Simulation summary

TaNbC [#156]
functional: DFT (PBE)
density of states within about 0.4 eV of the Fermi level: 0.373 states/eV per atom

PtNiZn<sub>2</sub> [#47], (110) face, film 8.6 angstroms in thickness
functional: DFT (PBEsol)
density of states within about 0.2 eV of the Fermi level: 0.395 states/eV per atom